* α-cristobalite SiO2(101) slab bearing 4.9 single silanols (≡Si-OH) per square nanometer of surface, band of the rock of CH3 bonded to C (mixed with the O-C stretch of CH2 bonded to C and O; C-C stretch of CH3 bonded to C; the 2nd highest in wavenumber of 3 such; one mode per cell) at the reacting site after the step O-H* + Hf(OEt)4 → O-Hf(OEt)3* + EtOH, simulation cell of 1.6 nm²: rev-vdW-DF2 (remark: not checked against measurements; the product may have lower forms) IR intensity per cell with the field normal to the surface 10 km/mol
* Si(001)(2×1)-H, band of the Si-B stretch of BH2 bonded to two Si (the lower in wavenumber of 2 such; one mode per cell) at the reacting site after the step BH3(g) + H* → BH2* + H2(g) (at a surface Si atom), simulation cell of 2.4 nm²: r2SCAN+rVV10 (remark: not checked against measurements; other bonds also changed, which the equation doesn't show; the product may have lower forms) IR intensity per cell with the field normal to the surface 0.9 km/mol